Calculated properties

Q: What does r²SCAN give for K₂NaSrCaY₃Mn₄O₁₆ (space group P1̄, No. 2)?
A: The E_form is -2.68 eV atom⁻¹.

Q: What does r²SCAN give for MgTaZn6 (space group Fm-3m)?
A: The E_form is -0.09 eV atom⁻¹.

Task: estimate the r²SCAN result for MgGa₂SiP₄ (space group I4̄2m, No. 121).
Answer: E_form -0.51 eV atom⁻¹

Q: What does r²SCAN give for RbLa₄As₂Te₃ (space group P6₃/mmc, No. 194)?
A: The E_form is -1.81 eV atom⁻¹.

Q: What does r2SCAN+U give for LaBiO₃ (space group C2/m, No. 12)?
A: The E_form is -2.58 eV atom⁻¹.

Task: estimate the r²SCAN result for Hf₄Ru₇As₆ (space group Im3̄m, No. 229).
Answer: E_form -0.71 eV atom⁻¹

Q: What does r²SCAN give for TaNb4Bi (space group Pmmn)?
A: The E_form is 0.09 eV atom⁻¹.

Task: estimate the r²SCAN result for Ta₃Ru₈Al₅ (space group Pm3̄m, No. 221).
Answer: E_form -0.81 eV atom⁻¹

Q: What does r²SCAN give for Na₂BiNbO₆ (space group R3, No. 146)?
A: The E_form is -1.96 eV atom⁻¹.

Task: estimate the r2SCANh result for Cu6Cd6Al6GeS17 (space group Cm).
Answer: E_form -0.83 eV atom⁻¹

Task: estimate the r2SCAN+rVV10 result for La₃SiTe₂ (space group I4/mmm, No. 139).
Answer: E_form -1.52 eV atom⁻¹

Task: estimate the HSE result for CaLuAlO₄ (space group Pnma, No. 62).
Answer: E_form -3.31 eV atom⁻¹

Q: What does r²SCAN give for TiGe₂O₆ (space group Pbcn, No. 60)?
A: The E_form is -2.29 eV atom⁻¹.

Q: What does r²SCAN give for InGa2AlO6 (space group P21/m)?
A: The E_form is -2.31 eV atom⁻¹.

Task: estimate the r2SCAN+rVV10 result for Ba₂CeN₂ (space group P4/nmm, No. 129).
Answer: E_form -0.95 eV atom⁻¹

Q: What does r²SCAN give for Sr₆Zr₂SnO₁₀S₂ (space group P1̄, No. 2)?
A: The E_form is -3.04 eV atom⁻¹.